Computed values

Within PBEsol, the (001) surface plane of MoNi2 (No. 139) (10.7 Å thick film) is found to have a vacuum work function of 4.36 eV.
Within r2SCAN, a (100)-oriented film of CoO6PtSr2 (about 8 Å thick, with selenium in place of the outermost oxygen) is found to have a vacuum work function of 5.73 eV.
The (110) surface plane of AgPd2Sn (No. 225) (4.5 Å thick film) was studied in r2SCAN, where its vacuum work function equals 4.48 eV.
Within LDA, the (10-10) surface plane of MoSb2Y6 (No. 189) (14.0 Å thick film) is found to have a vacuum work function of 3.20 eV.
The (010) surface plane of Mg2Rh3Si (No. 65) (6.3 Å thick film) was studied in r2SCAN, where its vacuum work function equals 4.46 eV.
A (110)-oriented film of Co2Ir3W (thickness ≈ 8 Å, indices referred to the ordered cell, Cu substituted for the outermost Co) was studied in HSE06 (remark: doubtful), where its vacuum work function equals 4.81 eV.
The (110) surface plane of Mo10Ta (No. 12) (4.1 Å thick film) was studied in r²SCAN+SOC, where its vacuum work function equals 4.04 eV.
The (100) surface of Ti5WGe2Si2 (Cmmm) (5.3 Å film) was studied in r2SCAN, where its vacuum work function equals 3.86 eV.
The (001) surface of WNiSi (Pnma) (10.4 Å film) was studied in HSE06, where its vacuum work function equals 4.57 eV.
Within MS-B86bl, the (10-10) surface plane of AgPd2Sn2 (No. 164) (7.8 Å thick film) is found to have a vacuum work function of 4.28 eV.
Within r2SCAN, the (101) surface plane of Rh5SiZn4 (No. 123) (11.6 Å thick film) is found to have a vacuum work function of 4.11 eV.
The (101) surface plane of Mg4Sr (No. 87) (12.8 Å thick film) was studied in HISS, where its vacuum work function equals 3.48 eV.
The (010) surface plane of GaPd2Pt3 (No. 12) (4.2 Å thick film) was studied in HISS, where its vacuum work function equals 5.10 eV.
Within PBEsol, the (110) surface of HfCu2 (I4/mmm) (6.9 Å film) is found to have a vacuum work function of 4.25 eV.
The (100) surface plane of NNb3 (No. 62) (8.2 Å thick film) was studied in r2SCAN, where its vacuum work function equals 3.62 eV.
The (010) surface plane of ordered PtGe0.5Si0.5 (No. 26) (12.0 Å thick film) was studied in HSE06, where its vacuum work function equals 4.59 eV.
Within r2SCAN, the (010) surface plane of Mo3Ta5 (No. 12) (4.8 Å thick film) is found to have a vacuum work function of 3.64 eV.
Within MS0, the (110) surface plane of DyHg (No. 221) (5.2 Å thick film) is found to have a vacuum work function of 3.15 eV.
Within r2SCAN, the (100) surface plane of As2Ni8Sn (No. 2) (4.1 Å thick film) is found to have a vacuum work function of 4.63 eV.
Within HSE06, the (0001) surface plane of InLa4Zn2 (No. 166) (8.4 Å thick film) is found to have a vacuum work function of 2.30 eV.
A (001)-oriented film of NTh (ca. 13 Å thick) was studied in HISS, where its vacuum work function equals 1.72 eV.
Within HSE06, the (100) surface plane of Nb8Sn (No. 139) (9.8 Å thick film) is found to have a vacuum work function of 3.81 eV.
Within r2SCAN, a (110)-oriented film of NbTi (about 14 Å thick, with zinc in place of the outermost niobium) is found to have a vacuum work function of 3.69 eV.
The (11-20) surface plane of AgLaPb (No. 186) (9.7 Å thick film) was studied in r²SCAN+SOC, where its vacuum work function equals 3.45 eV.
Within r2SCAN, the (10-11) surface plane of Co4Pd (No. 166) (4.4 Å thick film) is found to have a vacuum work function of 4.54 eV.
The (110) surface plane of TiW (No. 67) (3.9 Å thick film) was studied in BEEF-vdW, where its vacuum work function equals 4.11 eV.
The (110) surface plane of AlCuIrRu (No. 99) (6.1 Å thick film) was studied in HSE06, where its vacuum work function equals 4.83 eV.
Within HSE06, the (110) surface of Y3ScIr4 (P4/mmm) (6.9 Å film) is found to have a vacuum work function of 3.90 eV.
The (010) surface of IrCo5Al6 (Cmmm) (12.1 Å film) was studied in HISS, where its vacuum work function equals 4.73 eV.
The (10-10) surface plane of Ca3Ga3Ge2Pd (No. 189) (6.0 Å thick film) was studied in HSE06, where its vacuum work function equals 3.43 eV.
The (110) surface plane of Ca5GeZn4 (No. 123) (5.1 Å thick film) was studied in PBEsol, where its vacuum work function equals 2.73 eV.
Within TM, the (001) surface plane of AsPd2Se (No. 14) (14.2 Å thick film) is found to have a vacuum work function of 4.96 eV.